Calculated properties

r2SCAN meta-GGA predicts that Pb2CdS2Se in P-3m1, trigonal (at 1 gigapascals) has a dilatation ΔV/V of -1.536 %. r2SCAN meta-GGA gives Al6WO12 in R-3, rhombohedral (at 4 gigapascals) a dilatation ΔV/V of -1.594 %.